Heusler Co2MnSb, transition: Curie / PBE linear response / paramagnetic Curie temperature θp from linear-response theory: 925 K / width of the magnon spectrum calculated by linear response: 741 meV / spin stiffness D from linear-response theory: 384 meV Å²
Ba3Fe8Ge2As6 (space group Amm2), transition: Néel / r²SCAN linear response / paramagnetic Curie temperature θp from linear-response theory: -1522 K / width of the magnon spectrum calculated by linear response: 350 meV / spin-wave velocity vsw from linear-response theory: 80.8 km/s
SnReF8 (space group P4/mmm), transition: Néel / r²SCAN linear response / paramagnetic Curie temperature θp from linear-response theory: -481 K / width of the magnon spectrum calculated by linear response: 98 meV / spin-wave velocity vsw from linear-response theory: 42.0 km/s
Ba2CrOsO6 (space group Fm-3m), transition: Curie / PBE+U linear response / paramagnetic Curie temperature θp from linear-response theory: -855 K / width of the magnon spectrum calculated by linear response: 143 meV